Simulation summary

| Formula | Symmetry | Case | Functional | Remark | Result |
|---|---|---|---|---|---|
| Mg3SnSeTe3 | R3m | - | MACE-MPA-0 (machine-learned potential) | - | average volume per atom 27.0 Å^3/atom |
| Pb2V3O8 | C2/m | - | SevenNet-l3i5 (machine-learned potential) | - | Hill-averaged shear modulus GH 22.47 GPa; modulus of elasticity (Hill average) 61.53 GPa; Poisson's ratio (Voigt–Reuss–Hill average) 0.369; longitudinal sound velocity vl (polycrystalline) 4.136 km s⁻¹; aggregate shear-wave velocity VS 1.886 km s⁻¹; θD from elastic constants 262.2 K |
| NbIr2Co | Amm2 | - | GGA-PBEsol | - | average volume per atom 13.8 Å^3/atom |
| Nb6InSn | Pm-3 | - | r²SCAN | - | near-Fermi-level density of states (DOS, window half-width ≈ 0.2 eV) 1.440 states/eV per atom |
| CaCu4As2 | R-3m | - | r²SCAN | - | near-Fermi-level density of states (DOS, window half-width ≈ 0.2 eV) 0.183 states/eV per atom |
| ScGaV2O8 | P-1 | - | PET-OMAD-S (machine-learned potential) | - | average volume per atom 10.1 Å^3/atom |
| Cd3GeS3Te | Amm2 | -4.5% biaxial strain in the (001) plane, other dimensions held | GGA-PBEsol | doubtful: two programs disagree under PBEsol | ΔE vs. the undeformed cell 39.24 meV atom⁻¹ |
| Ni5CuGe2 | R-3m | - | PET-OMat-S (machine-learned potential) | - | minimum optical phonon frequency ω_min at the Γ point (imaginary modes negative) 70.02 1/cm |
| IrRhSi2 | P21/m | +0.5% biaxial strain in the (010) plane | r²SCAN | doubtful: the average over energy may be far from the value at the Fermi level itself, and can even change the other way | near-Fermi-level density of states (DOS, window half-width ≈ 0.2 eV) 0.309 states/eV per atom |
| Ca2MgMoO6 | C2/m | - | HSE | - | strong-absorption onset (α = 10 μm⁻¹) 4.197 eV; 589 nm reflectivity 14.38 %; refractive index at a wavelength of 589 nm 2.222; Im(ñ) at 589 nm 0.000; refractive index at a wavelength of 193 nm 1.667; Im(ñ) at 193 nm 0.728 |
| H6SeSBr2 | R3m | - | DFT-LDA | - | electron effective mass 0.32 m_0 |
| orthorhombic iron(II) disulfide | - | +2.4% uniaxial strain along [010] | HSE | - | calculated energy band gap 2.21 eV |
| ReSn3S2Se6 | P3m1 | - | HSE | doubtful: it includes the strain energy of another functional's geometry | formation enthalpy -0.24 eV atom⁻¹ |
| Cr5Fe3 | Cmmm | - | rVV10 | - | near-Fermi-level density of states (DOS, window half-width ≈ 0.2 eV) 1.061 states/eV per atom; spin polarization near EF 32.88 %; maximum local spin moment 1.874 μB |
| AuZn5 | P21/m | -2.25% biaxial strain in the (010) plane | r²SCAN | - | a-axis length 3.729 Å; b lattice parameter 8.188 Å; cell length c 5.800 Å; density 9.881 g/cm^3; mean nearest-neighbour distance 2.592 Å; min. Zn–1NN distance 2.555 Å |
| Sr6In2O | Fm-3m | - | MACE-MPA-0 (machine-learned potential) | - | average volume per atom 34.0 Å^3/atom |
| Cd5Mg3S7Te | Cm | - | r²SCAN | - | calculated direct gap Eg,dir 1.901 eV |
| YAu3O6 | C2/m | - | GGA-PBEsol | - | minimum optical phonon frequency ω_min at the Γ point (imaginary modes negative) 73.36 1/cm |
| MoZn4Cd2 | I4/mmm | - | GGA-PBEsol | - | average volume per atom 17.4 Å^3/atom |
| Ce2AgAuSi2 | P3m1 | -3% uniaxial strain along [1-100] | mBEEF | doubtful: the cells may be in different spin or electronic states, so their differences needn't come from the stated change | net magnetization 0.36 Bohr magnetons per atom |
| TiWAl6 | C2/m | - | r²SCAN | - | average volume per atom 15.1 Å^3/atom |
| InGa5Al2As8 | C2 | at 3 GPa | HSE | - | average volume per atom 22.7 Å^3/atom |
| Rb2LiAlH6 | Fm-3m | - | r²SCAN | - | average volume per atom 13.1 Å^3/atom |
| alpha-O | C2/m | -1% uniaxial strain along [010] | HSE06+D3 | - | maximum local spin moment 0.831 μB; ΔE vs. the undeformed cell 0.243 meV atom⁻¹; tension-positive uniaxial stress -0.058 GPa |